Computed values

At the r²SCAN+rVV10 level, the band of the Al-N stretch of NH bonded to Al and Hf (mixed with the Hf-N stretch of NH bonded to Al and Hf; wag of NH2 bonded to Al and Hf; one mode per cell) at the reacting site after the step N-H* + HfCl4 → N-HfCl3* + HCl on AlN(10-10) fully covered with Al–NH2 and N–H groups (one adsorbate per top-layer Al or N) (A_cell = 0.9 nm²) (remark: noisy force constants; the product may have lower forms) shows a bond-parallel Cartesian force constant k∥ between the two bonded atoms of 13.8 eV/Å² and an assigned motion's contribution to the vibrational band of 25 %.